DFT results

formula & space group & system & method & remark & result \\
\hline
Ga$_{3}$IrSc$_{3}$ & #12 & Hg incorporated on the Ga sublattice (next to 1 Ga and 3 Ir), 1 out of 18 & MS0 & - & D(E) averaged from about 0.4 eV below to about 0.4 eV above E$_{F}$ 0.639 states/eV per atom \\
CaMgP2Se6 & R3 & sheet, 3 layers & rVV10 & - & EA 4.33 eV \\
La$_{2}$MgCa & #123 & - & DFT-PBEsol & without LO-TO splitting & top zone-centre optical mode 208 cm⁻¹ \\
AlCr$_{4}$CuSe$_{8}$ & #216 & - & mBJ & - & largest single-site spin moment (m$_{max}$) 2.866 μ_B \\